Sb on an In<sub>2</sub>AsP(001) substrate; r²SCAN; energy per unit interface area 0.45 J m⁻²
HfSiO<sub>4</sub> with a crystalline W<sub>3</sub>MoN<sub>4</sub> metal gate, interfacial oxygen 4.5 nm⁻²; r²SCAN (remark: a learned potential made the glass; this method failed its lab check); effective work function of the metal on the dielectric 5.164 eV